{"formula": "6-cation-layer rutile (P42/mnm) TiO2(100) slab in vacuum", "case": "2 by 2 cell, each surface having taken up 5 HF for every 54 Å²", "xc": "r²SCAN on r²SCAN+rVV10 geometries", "remark": "not checked against measurements; these methods wrongly put other TiO2 phases below rutile", "energy with respect to bulk rutile (P42/mnm) and gas-phase HF at 0 K [meV per cation]": -264.9}
{"formula": "In-Ga-Zn oxide (amorphous, 1:2:1 metal atomic ratio)", "case": "O atom (bonded to 1 In, 1 Ga and 2 Zn; 3.43 Å from the defect) at interstitial H (charge -1; as a hydroxyl; nearest metals Ga at 2.5 Å, Ga at 2.5 Å, Ga at 2.8 Å, In at 2.8 Å and In at 3.0 Å)", "xc": "DFT-r2SCAN", "remark": "not checked against measurements; a learned potential made the glass; it may ionize in a larger cell; metals trap two of the electrons, and in HSE06 such forms are almost never as stable as charge +1; includes a lasting rearrangement of the glass; without the cell's charged background, about 0.2 eV higher per unit of positive charge; with the core hole its sign may differ", "initial-state oxygen 1s core-electron binding energy minus its mean value in the film without defects [eV]": 0.52, "O 1s binding energy shift in the initial-state approximation, relative to the same atom without the defect [eV]": 0.08}
{"formula": "pristine (110) surface of rutile SnO2", "case": "ordered monolayer of the carboxylic acid C12H25NO2 (R-COOH → RCOO* + H*, R = 11-aminoundecyl, H* on a surface anion), molecules packed at 4.66 per nm², 2 to a cell", "xc": "r²SCAN+rVV10 on rev-vdW-DF2 geometries", "remark": "this kind of calculation missed its lab check; sensitive to the slab's thickness; such changes were mostly too negative; not every molecule is bonded to the surface; protons moved, so the layer isn't quite the equation's product", "coating-induced vacuum level shift without band bending [eV]": -3.32}
{"formula": "Rh", "sg": "No. 225", "case": "sheared along [1-10] on (110), cell otherwise free to relax", "xc": "DFT-PBEsol", "remark": "past the first instability in r2SCAN", "τ_true(γ = 17.5%) [GPa]": 18.9, "τ_true(γ = 21%) [GPa]": 20.4, "τ_true(γ = 22.9%) [GPa]": 20.7, "τ_true(γ = 24.5%) [GPa]": 20.5, "τ_true(γ = 26.2%) [GPa]": 19.8, "τ_true(γ = 28%) [GPa]": 18.0}
{"formula": "baddeleyite-type HfO2", "case": "complex formed by Sc substituting for Hf and Mg substituting for Hf, energetically preferred configuration in each charge state", "xc": "DFT-HSE06", "remark": "the supercell may bias an open shell's anisotropy; not checked against measurements", "biaxial strain coefficient of the formation energy, (001) plane, tensile strain positive, charge state q = 0 [meV/%]": -8, "∂E_form/∂ε for [100] uniaxial loading with free lateral relaxation, tensile strain positive, charge 0 [meV/%]": -54}
{"formula": "bare monoclinic ZrO2(-111)", "case": "ordered monolayer of the phosphonic acid C12H24F3O3P (R-PO(OH)2 → RPO3H* + H*, R = 12,12,12-trifluorododecyl, H* on a surface anion), 2.25 molecules per nm², 1 per cell", "xc": "r²SCAN+rVV10 on rev-vdW-DF2 geometries", "remark": "this kind of calculation missed its lab check; such changes were mostly too negative; protons moved, so the layer isn't quite the equation's product", "coating-induced vacuum level shift without band bending [eV]": 0.05}
{"formula": "interstitially incorporated Rh in amorphous Ta4N5", "case": "inserted into the largest voids, then relaxed, average over sites", "xc": "DFT-r2SCAN", "remark": "this method missed its lab check; a learned potential made the glass; an estimate, as the glass settled further at some sites; the glass settled further at some sites; single hops understate the barrier to diffusion", "solution energy at the easiest hop's saddle against bulk Rh [eV]": 1.60}
{"formula": "A-type La2O3", "case": "complex formed by a vacant O site and Hf substituting for La, energetically preferred configuration in each charge state", "xc": "DFT-r2SCAN", "remark": "not checked against measurements", "relaxation volume ΔV_rel of the +1 charge state, Fermi energy at the valence band edge [Å3]": -3.4, "Ω_rel for q = +1 with E_F at the conduction-band minimum [Å3]": -3.1, "strain derivative of the defect formation energy, dE_f/dε, for biaxial tension in the (001) plane, q = +1, E_F at the VBM [meV/%]": 103, "lowest slope of formation energy vs. tensile strain among defect orientations, uniaxial stress along [100], charge +1, Fermi level at the valence band maximum [meV/%]": -6, "maximum strain derivative of the defect formation energy over orientations, uniaxial tension along [100], charge state +1, Fermi level at the VBM [meV/%]": 56}
{"formula": "AlP (F-43m) with 6.25% of the P atoms replaced by Si (1.5×10²¹ cm⁻³)", "case": "periodic neutral impurities, r2SCAN lattice of the undoped host, spin-orbit coupling neglected", "xc": "LAK on r²SCAN geometries", "remark": "not checked against measurements", "computed E_g (undoped host) [eV]": 2.399}
{"formula": "a-Si3N4 surface model with 4.3 NH2 sites and 4.3 NH sites per nm²", "case": "etch step (*N)SiF3 + HF(g) + H2O(g) → *NH + H2O(g) + SiF4(g) (HF breaking the last Si-N back bond, with H2O as the proton's relay; once the site has reacted with 2 HF; the site also has a dative bond to *NH2), scission of the 1.72 Å bond at five-coordinate Si, initially bound to F (1.61, 1.61, 1.63 Å) and N (1.72, 2.15 Å), 1.16 nm² cell", "xc": "HSE06-D3(BJ)//r²SCAN+rVV10 with a ωB97M-V cluster correction", "remark": "r2SCAN+rVV10 missed its lab check on barriers; a higher saddle may lie on the way; its edge-sharing tetrahedra may be unusually reactive; one patch of a glass that a learned potential made; one site of one small amorphous model; the surface is metastable, as it has a lower form", "forward barrier from the adsorbed state [eV]": 1.73}
{"formula": "amorphous-phase LaAlO3", "case": "one Ne atom, most stable location in one simulation box, center-to-nearest-atom distance in undisturbed glass: 2.5 Å, shortest contact: Ne···O 2.64 Å", "xc": "r²SCAN on r²SCAN+rVV10 geometries", "remark": "not checked against measurements; a learned potential made the glass; a structure isn't fully relaxed; a lower site may be missing", "energy of solution from the gas phase (negative if energetically favourable) [eV]": 0.43}
{"formula": "BN", "sg": "F-43m", "case": "Ni on B's site, net spin 2 μB at charge -1 and 1 μB at charge -2", "xc": "HISS", "ΔQ (-1/-2) [amu^½ Å]": 0.63, "maximum displacement of any atom between the q = -1 and q = -2 geometries [Å]": 0.06}
{"formula": "beta-Ga2O3", "sg": "C2/m", "case": "S on O's site, threefold (two octahedral Ga neighbors) O site, charge +2, S relaxed off the site, no free-carrier scattering, averaged over directions", "xc": "r²SCAN + T-matrix and Boltzmann transport", "remark": "this method missed its lab check on dopants that give free carriers; the defect's scattering is probably a little low", "critical defect concentration for a 10% drop in κ_L at room temperature [cm⁻³]": 3.5e+19, "critical defect concentration for a 50% drop in κ_L at room temperature [cm⁻³]": 5.9e+20}
{"formula": "amorphous GeS2", "case": "reaction S-S + H2O → S-OH + H-S of one molecule with one S-S bond, at one 2.06 Å bond picked for a low transition state, with the attacked S bonded to 1 S and 1 Ge, and the leaving S to 1 S and 1 Ge at an angle of 106° to the bond", "xc": "r²SCAN+rVV10", "remark": "not checked against measurements; a learned potential made the glass", "energy of the pre-reaction complex relative to the gas-phase molecule and the bare glass [eV]": -0.31}
{"formula": "the aqueous cleavage of the Hf-N bond of HfF3-NH2 (a cluster model of the oxidised surface of a nitride of Hf) by HF2⁻", "case": "3 further explicit waters, etchant at 1 mol/L, a path on which the metal first binds the new group", "xc": "PBE0-D3(BJ)/SMD//B3LYP-D4", "remark": "this method missed its lab check; the metal has fewer neighbors than in many solids, so may react far more easily than its film; the metal may hold too few waters; ωB97M-V's barriers on metals are below measured ones", "largest free energy barrier at 25 °C measured from the reactants or any preceding minimum [kJ/mol]": 50.7, "log10(k_Eyring/s⁻¹) per bond at 25 °C with 1 mol/L etchant": 3.9}
{"formula": "O-deficient site (V_O) with added N close to the a-SiO2/a-InGaZnO4 interface", "case": "at a depth of 5.6 Å in amorphous SiO2 from interface 1", "xc": "HISS", "remark": "one site in one model; a lower state of another sort isn't counted; not checked against measurements", "ΔE_pass relative to N2 molecules, E_F at mid-gap of a-InGaZnO4 (negative = exothermic) [eV]": 4.37, "reaction energy of passivation by NH3 with release of 3/2 H2, Fermi level at midgap of amorphous InGaZnO4 (negative = exothermic) [eV]": 5.60}